LaAuGa₃ (Cmcm, #63); DFT (r2SCAN); 5d-projected local density of states at the Fermi level per eV per lanthanum atom: 0.57; 4f-projected local density of states at the Fermi level per eV per lanthanum atom: 0.11; 5d-projected local density of states at the Fermi level per eV per gold atom: 0.099; 4s-projected local density of states at the Fermi level per eV per gallium atom: 0.053; 4p-projected local density of states at the Fermi level per eV per gallium atom: 0.25
NbCoRh₂ (P4/mmm, #123); DFT (r2SCAN); 4d-projected local density of states at the Fermi level per eV per niobium atom: 0.25; 3d-projected local density of states at the Fermi level per eV per cobalt atom: 0.62; 4d-projected local density of states at the Fermi level per eV per rhodium atom: 0.24
BaLa(BO₃)₂ (R3̄, #148); DFT (r2SCAN); 5d-projected local density of states at the Fermi level per eV per barium atom: 0.082; 5d-projected local density of states at the Fermi level per eV per lanthanum atom: 0.12; 4f-projected local density of states at the Fermi level per eV per lanthanum atom: 0.084; 2p-projected local density of states at the Fermi level per eV per boron atom: 0.004; 2p-projected local density of states at the Fermi level per eV per oxygen atom: 0.99
CaPtGa₂Al (Imm2, #44); DFT (r2SCAN); 3d-projected local density of states at the Fermi level per eV per calcium atom: 0.30; 5d-projected local density of states at the Fermi level per eV per platinum atom: 0.23; 4s-projected local density of states at the Fermi level per eV per gallium atom: 0.040; 4p-projected local density of states at the Fermi level per eV per gallium atom: 0.35; 3p-projected local density of states at the Fermi level per eV per aluminum atom: 0.28
PdRhSe₄ (P2/m, #10); r2SCAN+rVV10; 4d-projected local density of states at the Fermi level per eV per palladium atom: 0.14; 4d-projected local density of states at the Fermi level per eV per rhodium atom: 0.29; 4p-projected local density of states at the Fermi level per eV per selenium atom: 0.27
La₈CoAg₂ (C2/m, #12); DFT (r2SCAN); 5d-projected local density of states at the Fermi level per eV per lanthanum atom: 0.84; 4f-projected local density of states at the Fermi level per eV per lanthanum atom: 0.10; 3d-projected local density of states at the Fermi level per eV per cobalt atom: 0.37; 4d-projected local density of states at the Fermi level per eV per silver atom: 0.044
ZnSiP (C2/m, #12); DFT (r2SCAN); 3d-projected local density of states at the Fermi level per eV per zinc atom: 0.001; 3p-projected local density of states at the Fermi level per eV per silicon atom: 0.007; 3p-projected local density of states at the Fermi level per eV per phosphorus atom: 0.010
Mg₃Rh₂Pt (P4/mmm, #123); DFT (r2SCAN); 4d-projected local density of states at the Fermi level per eV per rhodium atom: 0.56; 5d-projected local density of states at the Fermi level per eV per platinum atom: 0.24
BiGaSbO₆ (P3̄1c, #163); DFT (r2SCAN); 6s-projected local density of states at the Fermi level per eV per bismuth atom: 0.47; 6p-projected local density of states at the Fermi level per eV per bismuth atom: 0.015; 4s-projected local density of states at the Fermi level per eV per gallium atom: 0.006; 4p-projected local density of states at the Fermi level per eV per gallium atom: 0.020; 5s-projected local density of states at the Fermi level per eV per antimony atom: 0.008; 5p-projected local density of states at the Fermi level per eV per antimony atom: 0.021
La₃NiPt (P2₁/m, #11); DFT (r2SCAN); 5d-projected local density of states at the Fermi level per eV per lanthanum atom: 0.84; 4f-projected local density of states at the Fermi level per eV per lanthanum atom: 0.084; 3d-projected local density of states at the Fermi level per eV per nickel atom: 0.31; 5d-projected local density of states at the Fermi level per eV per platinum atom: 0.12
Nb₃MoS₆ (P6₃22, #182); DFT (r2SCAN); 4d-projected local density of states at the Fermi level per eV per niobium atom: 0.082; 4d-projected local density of states at the Fermi level per eV per molybdenum atom: 0.50; 3p-projected local density of states at the Fermi level per eV per sulfur atom: 0.021
MgZrInAl (Pmmm, #47); DFT (r2SCAN); 4d-projected local density of states at the Fermi level per eV per zirconium atom: 0.72; 5s-projected local density of states at the Fermi level per eV per indium atom: 0.010; 5p-projected local density of states at the Fermi level per eV per indium atom: 0.14; 3p-projected local density of states at the Fermi level per eV per aluminum atom: 0.12
Y₅Zn₂Sb (I4/mcm, #140); DFT (r2SCAN); 4d-projected local density of states at the Fermi level per eV per yttrium atom: 0.83; 3d-projected local density of states at the Fermi level per eV per zinc atom: 0.021; 5s-projected local density of states at the Fermi level per eV per antimony atom: 0.009; 5p-projected local density of states at the Fermi level per eV per antimony atom: 0.056
Nb₃Sb₂S₆ (P6₃/mcm, #193); DFT (r2SCAN); 4d-projected local density of states at the Fermi level per eV per niobium atom: 0.91; 5s-projected local density of states at the Fermi level per eV per antimony atom: 0.046; 5p-projected local density of states at the Fermi level per eV per antimony atom: 0.28; 3p-projected local density of states at the Fermi level per eV per sulfur atom: 0.11
Ta₅VFe₄ (P4/mmm, #123); DFT (r2SCAN); 5d-projected local density of states at the Fermi level per eV per tantalum atom: 0.54; 3d-projected local density of states at the Fermi level per eV per vanadium atom: 1.25; 3d-projected local density of states at the Fermi level per eV per iron atom: 0.54
Ca6PdSb2 (P-62m); r2SCAN+rVV10; 3d-projected local density of states at the Fermi level per eV per calcium atom: 0.34; 4d-projected local density of states at the Fermi level per eV per palladium atom: 0.048; 5s-projected local density of states at the Fermi level per eV per antimony atom: 0.008; 5p-projected local density of states at the Fermi level per eV per antimony atom: 0.16
Sr2Ag4GaAl3 (P-4m2); DFT (r2SCAN); 4d-projected local density of states at the Fermi level per eV per strontium atom: 0.59; 4d-projected local density of states at the Fermi level per eV per silver atom: 0.068; 4s-projected local density of states at the Fermi level per eV per gallium atom: 0.053; 4p-projected local density of states at the Fermi level per eV per gallium atom: 0.55; 3p-projected local density of states at the Fermi level per eV per aluminum atom: 0.67
Hf₆ON (P3̄1c, #163); DFT (r2SCAN); 5d-projected local density of states at the Fermi level per eV per hafnium atom: 0.74; 2p-projected local density of states at the Fermi level per eV per oxygen atom: 0.051; 2p-projected local density of states at the Fermi level per eV per nitrogen atom: 0.088
La6PdZn (I4/mmm); DFT (r2SCAN); 5d-projected local density of states at the Fermi level per eV per lanthanum atom: 0.90; 4f-projected local density of states at the Fermi level per eV per lanthanum atom: 0.11; 4d-projected local density of states at the Fermi level per eV per palladium atom: 0.25; 3d-projected local density of states at the Fermi level per eV per zinc atom: 0.009
LaNiBN (P4/nmm, #129); DFT (r2SCAN); 5d-projected local density of states at the Fermi level per eV per lanthanum atom: 0.47; 4f-projected local density of states at the Fermi level per eV per lanthanum atom: 0.097; 3d-projected local density of states at the Fermi level per eV per nickel atom: 0.59; 2p-projected local density of states at the Fermi level per eV per boron atom: 0.26; 2p-projected local density of states at the Fermi level per eV per nitrogen atom: 0.12
Zr₂Fe₅SiB₂ (Pm, #6); DFT (r2SCAN); 4d-projected local density of states at the Fermi level per eV per zirconium atom: 0.19; 3d-projected local density of states at the Fermi level per eV per iron atom: 0.59; 3p-projected local density of states at the Fermi level per eV per silicon atom: 0.052; 2p-projected local density of states at the Fermi level per eV per boron atom: 0.075
TaMo₇ (Pmmm, #47); DFT (r2SCAN); 5d-projected local density of states at the Fermi level per eV per tantalum atom: 0.28; 4d-projected local density of states at the Fermi level per eV per molybdenum atom: 0.44
VRuIr₂ (P4/mmm, #123); DFT (r2SCAN); 3d-projected local density of states at the Fermi level per eV per vanadium atom: 0.44; 4d-projected local density of states at the Fermi level per eV per ruthenium atom: 0.90; 5d-projected local density of states at the Fermi level per eV per iridium atom: 0.55
CrRu₂Zn (P4/mmm, #123); DFT (r2SCAN); 3d-projected local density of states at the Fermi level per eV per chromium atom: 1.40; 4d-projected local density of states at the Fermi level per eV per ruthenium atom: 0.73; 3d-projected local density of states at the Fermi level per eV per zinc atom: 0.025